[DFT-HSE06] (110) Hf5Fe4Zn surface (#123), 6.6 Å thick layer: density of states within about 0.2 eV of the Fermi level = 0.473 states/eV per atom, spin polarisation near the Fermi level = -4.58 %, largest spin moment on one atom = 2.510 μB